DFT results

crystal; symmetry; functional; mixing energy relative to ZrPtSi and ZrPtGe in the Pnma structure [meV/atom]
Zr2Pt2SiGe; Pmn2_1, No. 31; PBEsol; -0.913